First-principles data

Calculations on YSc2ZnC [P4/mmm] with r2SCAN yield a stiffness coefficient c$_{11}$ of 187 GPa, a stiffness coefficient c$_{12}$ of 64.2 GPa, a stiffness coefficient c$_{13}$ of 29.8 GPa, a stiffness coefficient c$_{33}$ of 195 GPa, a stiffness coefficient c$_{44}$ of 60.8 GPa and a stiffness coefficient c$_{66}$ of 63.2 GPa.
With r2SCAN+U, we obtain for U3O7F [Amm2] a mean Bader atomic volume of uranium of 15.3 Å^3, a mean Bader atomic volume of oxygen of 15.6 Å^3 and a mean Bader atomic volume of fluorine of 15.7 Å^3.
With r2SCAN, we obtain for rhombohedral B6Co12Er [R-3m, #166] a density of states at the Fermi level of 0.59 per eV per atom.
Calculations on Nb$_4$C$_2$AsS [#187] with r2SCAN yield a maximum ρλ over the transport axes of 23.5 ×10⁻¹⁶ Ω m².